Simulation summary

Ca₂N (R3̄m) by r²SCAN+rVV10 → volumetric mass density 2.20 g/cm³, cohesion energy 4.01 eV atom⁻¹, total DOS at the Fermi energy 0.265 per eV per atom
In₂SiO₅ (P2₁/c) by HSE06 → calculated smallest direct band-gap energy Eg,dir 3.86 eV, calculated band gap in the presence of spin-orbit coupling 3.72 eV